Calculated properties

compound	space group	case	method	net spin moment [μB/atom]	experiment
Ti<sub>3</sub>Pd<sub>2</sub>PtIn<sub>3</sub>	P-62m, no. 189	-	DFT-r2SCAN	0.3	-
Na<sub>2</sub>VS<sub>2</sub>F	C2/m, no. 12	pressure: 16 GPa	DFT-PBEsol	0.0	-
Cu2MnSn	Fm-3m	spins up-up-down-down	TM	0.0	Cu2MnSn (Heusler, Fm-3m): saturation moment per atom = 1.03 μB (0 K)
ZrTiMn2Co2	P-4m2	-	DFT-PBEsol	0.4	-
Ag<sub>2</sub>Fe<sub>2</sub>TiSe<sub>6</sub>	P-31m, no. 162	-	DFT-r2SCAN	0.5	-
Sr2TiRuO6	Fm-3m	-	optB86b-vdW	0.2	-
C<sub>8</sub>H<sub>20</sub>AsLiO<sub>4</sub>	C2/c, no. 15	pressure: 12 GPa	r2SCAN+rVV10	0.1	-
Co<sub>3</sub>Pt<sub>3</sub>Cu	Cm, no. 8	-	DFT-PBEsol	0.9	-